Simulation summary

- NaH4GaO4 [P2/m]: PBE+D3(BJ) average distance from the Na site to its 6 nearest neighbors 2.355 angstrom
- K2NaGaCl6 [Fm-3m]: DFT-PBEsol (remark: doubtful) average distance from the Na site to its 6 nearest neighbors 2.667 angstrom
- NaAuTe4 [P2/c]: DFT-r2SCAN average distance from the Na site to its 6 nearest neighbors 3.269 angstrom